{"compound": "cyclo[C(CHCH2)CHCHCHCHCH] adsorbed on Mo(111)", "method": "RPBE//rev-vdW-DF2", "remark": "the same calculation in rev-vdW-DF2 missed its lab check on binding energies", "harmonic Gibbs free energy of adsorption at 10 Pa and 200 °C [eV]": 0.23, "harmonic Gibbs free energy of adsorption at 10 Pa and 300 °C [eV]": 0.54, "harmonic Gibbs free energy of adsorption at 10 Pa and 400 °C [eV]": 0.84}
{"compound": "CHCCCH on Ru(10-15)", "method": "optB88-vdW//rev-vdW-DF2", "remark": "the same calculation in rev-vdW-DF2 missed its lab check on binding energies", "harmonic Gibbs free energy of adsorption at 10 Pa and 200 °C [eV]": -3.32, "harmonic Gibbs free energy of adsorption at 10 Pa and 300 °C [eV]": -3.04, "harmonic Gibbs free energy of adsorption at 10 Pa and 400 °C [eV]": -2.76}